First-principles data

Crystal; Space group; System; Functional; Remark; Result
Cu3Fr3Sb2; R-3m; -; r²SCAN; -; bulk modulus 18 GPa
A15 RhCr3; Pm-3n; Ti atom occupying a Cr lattice site, 1 out of 24; r²SCAN; doubtful; "density of states within about 0.4 eV of the Fermi level 0.970 states/eV per atom; spin polarisation near the Fermi level 0.77 %; net spin moment of the cell 2.559 μB; largest spin moment on one atom 2.416 μB"
Pt6IrFe; I4/mmm; -; r²SCAN; -; magnetic moment 0.6 μB/atom
InSeO3F; P21/m; (100) surface, 8.4 Å film; TM; -; ionization potential 7.7 eV
CoIrZr2; R-3m; -; r2SCAN+rVV10; -; "density of states within about 0.4 eV of the Fermi level 0.500 states/eV per atom; largest spin moment on one atom 1.656 μB"
tetragonal copper cadmium germanium selenide; -; Zn atom occupying a Cu lattice site, 1 out of 8; PET-OMAD-S (machine-learned potential); -; substitution energy -0.4 eV
M'-dysprosium tantalate; -; (010) face, 10.9-Å-thick slab; PBEsol; not the ground state; "mean distance to the nearest neighbour 1.956 Å; distance between the film's outermost nuclei 9.978 Å; shortest distance between two atoms 1.838 Å"
Al3Mo2V2; R-3m; (0001) face, 12.3-Å-thick slab; HSE06; doubtful: it includes the strain energy of another functional's geometry; surface energy 2.3 J/m2
AlSiTe; R-3m; sheet, 2 layers; EV93; -; electron affinity 2.8 eV
BiAu2Sr2; P4/mbm; Cu atom occupying an Au lattice site, 1 out of 12; r²SCAN; -; "lattice constant a 8.159 Å; lattice constant c 4.297 Å; mean distance from the doped site to its nearest neighbour 2.566 Å; change in volume per atom -0.220 %"
Ga2ZnMg5; P63/mmc; Cu atom occupying a Zn lattice site, 1 out of 6; HISS; -; density of states within about 0.4 eV of the Fermi level 0.227 states/eV per atom
PdCs2H4; P42/mnm; -; WC; -; volume 23 Å³/atom
Ag2PO4; Fddd; -; HSEsol; -; density of states within about 0.4 eV of the Fermi level 0.244 states/eV per atom
Tl2KBr3; Immm; -; r²SCAN; -; hole mass (harmonic mean over directions) 0.693 m_e
NbLi2F6; P-31m; (10-11) face, 12.5-Å-thick slab; r²SCAN; -; work function 3.9 eV
NiLa2S; Cmcm; -; PBEsol; -; bulk modulus 64 GPa